Computed values

Formula & Symmetry & Case & Functional & Theoretical energy gap [eV] & experimental value \\
\hline
FeCoZnSi & F-43m & at 6 GPa & DFT (r2SCAN) & 0.00 & - \\
GaIn3Pt2 & P-4m2, No. 115 & uniaxially strained by +2% along [100] & DFT-PBEsol & 0.00 & - \\
rock-salt InAs & Fm-3m & +1.6% uniaxial strain along [110] & SCAN & 0.00 & unstrained InAs (cubic, F-43m): band gap = 0.35 eV (293 K) \\
rock salt titanium mononitride & Fm-3m, No. 225 & ε_biax = +3% in the (001) plane, all other strains zero & optB86b-vdW & 0.00 & unstrained TiN (rock-salt (B1), Fm-3m): band gap = 0 eV (a metal, no gap) \\